Task: estimate the r2SCAN+U+rVV10 result for MnSe2I12 (C2/m) (remark: has imaginary modes).
Answer: most negative phonon frequency -91 1/cm

Q: What does DFT-r2SCAN give for IrSnBiO6 (P-31c) (remark: has imaginary modes)?
A: The most negative phonon frequency is -120 1/cm.

Task: estimate the DFT-r2SCAN result for Ca5NbN4F2 (Amm2) (remark: has imaginary modes).
Answer: most negative phonon frequency -57 1/cm

Task: estimate the DFT-r2SCAN result for SnBaGe3O9 (P-6c2) (remark: has imaginary modes).
Answer: most negative phonon frequency -14 1/cm and ω_max 916 1/cm

Task: estimate the DFT-r2SCAN result for palladium trifluoride (R-3c) (remark: has imaginary modes).
Answer: most negative phonon frequency -493 1/cm

Task: estimate the DFT-r2SCAN result for Ag2ZrB2O6 (C2/m) (remark: has imaginary modes).
Answer: most negative phonon frequency -144 1/cm, ω_max 1421 1/cm and highest zone-centre LO frequency 1416 1/cm

Q: What does DFT-r2SCAN give for strontium magnesium niobate (P-3m1) (remark: has imaginary modes)?
A: The most negative phonon frequency is -134 1/cm, the ω_max is 861 1/cm and the highest zone-centre LO frequency is 857 1/cm.

Q: What does r2SCAN+U give for Rb2LiTiF6 (Immm) (remark: has imaginary modes)?
A: The most negative phonon frequency is -223 1/cm, the ω_max is 560 1/cm and the highest zone-centre LO frequency is 560 1/cm.

Q: What does DFT-r2SCAN give for Ba2Sr(PO4)2 (R-3m) (remark: has imaginary modes)?
A: The most negative phonon frequency is -31 1/cm, the ω_max is 1156 1/cm and the highest zone-centre LO frequency is 1155 1/cm.

Task: estimate the DFT-r2SCAN result for zirconium pyrophosphate (Pa-3) (remark: has imaginary modes).
Answer: most negative phonon frequency -83 1/cm and ω_max 1287 1/cm

Q: What does r2SCAN+U give for Y2MnCrO6 (P21/c) (remark: has imaginary modes)?
A: The most negative phonon frequency is -36 1/cm, the ω_max is 706 1/cm and the highest zone-centre LO frequency is 695 1/cm.

Q: What does r2SCAN+rVV10 give for GeTe (Pmmn) (remark: has imaginary modes)?
A: The most negative phonon frequency is -98 1/cm.